First-principles data

Task: estimate the PBEsol+D3 result for an atomically thin sheet of In₄S₂Se₃Te (remark: doubtful).
Answer: CBM depth below vacuum 5.41 eV

Task: estimate the HSE06 result for the (112̄0) surface of rhombohedral Al₃Ga₂P₅ (R3m) (7.7 Å film).
Answer: CBM depth below vacuum 4.06 eV